compound & space group & case & method & remark & E_f [eV per atom] \\
\hline
TiV3C2P2 & P3m1, trigonal & - & DFT (r2SCAN) & - & -0.91 \\
CrGaSe3 & P21/m & sheet, 1 layer & r2SCAN+rVV10 & - & -0.69 \\
NiNb2S4Se2 & C2/m, monoclinic & sheet, 1 layer & rVV10 & - & -0.76 \\
BaAu2GeS2Se2 & P21212, orthorhombic & - & DFT-PBEsol & - & -0.71 \\
VW2Si6 (vanadium tungsten silicide) & Immm, orthorhombic & - & PET-OMat-S (machine-learned potential) & - & -0.37 \\
intermetallic ZrAg4 & Immm, orthorhombic & - & r2SCAN+SOC & doubtful: it includes the strain energy of another functional's geometry & -0.02 \\
Rb2Hg3Sn2S8 (rubidium mercury tin sulfide) & P-1, triclinic & - & hybrid DFT (HSE06) & doubtful: it relaxed to a cell whose proportions differ from the given one's by over 8% & -0.61 \\
KAuI4 & P21/c & - & PET-OMAD-S (machine-learned potential) & - & -0.68 \\
RaSr2S3 (radium strontium sulfide) & P-3m1, trigonal & - & DFT (r2SCAN) & - & -2.40 \\
intermetallic YZr4Ru5 & P4/mmm, tetragonal & - & hybrid DFT (HSE06) & doubtful: it includes the strain energy of another functional's geometry & -0.83 \\
Sr3Bi2 (tristrontium dibismuthide) & R-3c, rhombohedral & - & r2SCAN+SOC & doubtful: it includes the strain energy of another functional's geometry & -1.02 \\
Bi3SbGa2Te9 & Cm, monoclinic & - & optB88-vdW & doubtful: it includes the strain energy of another functional's geometry & -0.17 \\
RhPdCuIn & F-43m & - & DFT-PBEsol & - & -0.30 \\
intermetallic Nb2Fe & I4/mmm, tetragonal & - & DFT-PBEsol & - & 0.00 \\
AlIn2Si3C3N3 & P31m, trigonal & - & DFT (r2SCAN) & - & -0.47 \\
Zr4Ir4Cu4AlGa3 & P-43m, cubic & - & DFT (r2SCAN) & - & -0.61 \\
Sr2CaCr3Ni3P6 & F222, orthorhombic & - & DFT (r2SCAN) & - & -0.80 \\
intermetallic Ag5Ga4 & I4/mmm, tetragonal & - & hybrid DFT (HSE06) & doubtful: it includes the strain energy of another functional's geometry & 0.04 \\
Ag3Cd2BiO6 & C2/m & - & WC & - & -0.67 \\
SrCaPb4Sn2Te8 & I4/mmm, tetragonal & - & PET-MAD-S 1.6 (machine-learned potential) & - & -0.82 \\
Sr2CaCu3O6 (strontium calcium copper oxide) & C2/m, monoclinic & - & hybrid DFT (HSE06) & - & -1.68 \\
Mg2AgGaS4 (magnesium silver gallium sulfide) & I-42m, tetragonal & - & r2SCAN+rVV10 & - & -1.18 \\
intermetallic Ti4Au4Al3Tl & P-43m, cubic & - & DFT-PBEsol & - & -0.37 \\
SrIrZnSn & R3m & - & r2SCAN+SOC & - & -0.45 \\